Computed values

Crystal; Symmetry; System; Theory; Remark; Result
intermetallic HfRhPdSn; F-43m, #216; V_Pd⁰ center, 32-atom cell; optB86b-vdW; -; N(E) within ~0.4 eV of E_F 0.612 states/eV per atom
intermetallic AuAg2; Fddd, #70; Cu_Au center, 1 in 8; r2SCAN+SOC; -; N(E) within ~0.4 eV of E_F 0.279 states/eV per atom
intermetallic PtAg3; Pm-3m, #221; -; WC; doubtful; N(E) within ~0.4 eV of E_F 0.307 states/eV per atom
Hf2VN3; P-3m1; W substituting for V, 1 in 4; r2SCAN+SOC; doubtful; N(E) within ~0.4 eV of E_F 0.510 states/eV per atom
intermetallic MgPd2Ga; P63/mmc, #194; V_Mg⁰ center, 32-atom cell; DFT-PBEsol; -; N(E) within ~0.4 eV of E_F 0.390 states/eV per atom
Sc4AsS4; I4/m, #87; Ga_As center, 1 in 4; DFT-HSE06; -; N(E) within ~0.4 eV of E_F 0.246 states/eV per atom
Sc3Au2Cu; P-3m1; Hf substituting for Sc (next to 4 Au and 4 Cu), 5.56% Hf; WC; -; N(E) within ~0.4 eV of E_F 0.876 states/eV per atom
intermetallic V8Rh; I4/mmm, #139; -; DFT-PBEsol; -; N(E) within ~0.4 eV of E_F 1.123 states/eV per atom
Zr6Bi2As; P31m; P substituting for Bi, 1 in 6; HISS; -; N(E) within ~0.4 eV of E_F 0.552 states/eV per atom
Nb4GeC2Sb; P-6m2, #187; Si_Ge center, 1 in 4; DFT-PBEsol; -; N(E) within ~0.4 eV of E_F 0.473 states/eV per atom
Heusler NbRu2Al; -; -; DFT-HSE06; -; N(E) within ~0.4 eV of E_F 0.026 states/eV per atom
intermetallic LaPt4Ni; P6/mmm, #191; -; DFT-PBEsol; -; "N(E) within ~0.4 eV of E_F 0.768 states/eV per atom; G_H 83.44 GPa; aggregate Young's modulus Y (VRH) 219.5 GPa; elastic stiffness constant C11 303.7 GPa; elastic stiffness constant C12 146.9 GPa; elastic stiffness constant C13 135.7 GPa"
B3NPAs; Cm, #8; V_B⁰ center (next to 2 N), 24-atom cell; OFR2; -; N(E) within ~0.4 eV of E_F 0.186 states/eV per atom
Ca2CrPO7; Cm, #8; -; DFT-PBEsol; -; "N(E) within ~0.4 eV of E_F 0.232 states/eV per atom; spin polarisation in the vicinity of the Fermi level 98.00 %; maximum site-projected spin moment 0.760 Bohr magnetons"
calcium zinc aluminum germanide Ca2Zn4AlGe3; P-4m2, #115; Si_Ge center (5-fold site), 1 in 12; DFT-PBEsol; -; N(E) within ~0.4 eV of E_F 0.199 states/eV per atom
Nb6NiCu; I4/mmm; neutral Cu vacancy, 32-atom cell; DFT-r2SCAN; -; N(E) within ~0.4 eV of E_F 0.946 states/eV per atom